Calculated properties

[r²SCAN+U] LiV2O5 (C2, no. 5): enthalpy of formation = -2.42 eV atom⁻¹
[r²SCAN+rVV10] KBiHfS4 (Pmma): enthalpy of formation = -1.31 eV atom⁻¹
[DFT-r2SCAN] ScNi2B2 (I4/mmm, no. 139): enthalpy of formation = -0.61 eV atom⁻¹
[DFT-PBE] Cs3GdI6 (R-3, no. 148): enthalpy of formation = -1.54 eV atom⁻¹